Calculated properties

[transition-state theory on optB88-vdW//r2SCAN+rVV10 (no better than guessing on published processes)] bare W(110) versus amorphous Si3N4 with 4.3 NH2 and 4.3 NH per nm², initial uptake of HfCl4 after the inhibitor HCOOH (100 Pa; a layer with a one-molecule gap in each cell wherever it stays), precursor at 10 Pa (remark: r2SCAN+rVV10 missed its lab check on sticking probabilities; first steps on ideal surfaces, not a film's selectivity; one patch of a glass that a learned potential made; the slab has a lower form; this approach missed its lab check on selectivity; uptake on Si3N4 is rough; uptake on W(110) is rough): base-10 logarithm of the uptake rate on W(110) relative to Si3N4 at 150 °C = 0.0